First-principles data

compound & symmetry & system & functional & remark & result \\
\hline
Mo & No. 229 & Si_Mo + N_i defect complex, 108 atoms in the defect-free supercell & RPBE on rescaled r2SCAN geometries & not checked against measurements; the interaction reaches far, so further shells and periodic images may matter & binding energy of the lowest-energy configuration found (positive = attractive) 0.603 eV \\
Ru & No. 194 & Mo-F complex (substitutional Mo and off-center substitutional F on two Ru sites), 96-site cell, d$_{pair}$ = 3.54 Å, site-to-site distance 4.27 Å, 3 host neighbors in common, CN(F–Ru) = 3 & RPBE on rescaled r2SCAN geometries & the same calculation in r2SCAN missed its lab check on indium's pairs in Cu and Ag; may include binding to the vacancy beside F; the interaction reaches far, so further shells and periodic images may matter & E$_{bind}$ (> 0 attractive, < 0 repulsive) -0.103 eV \\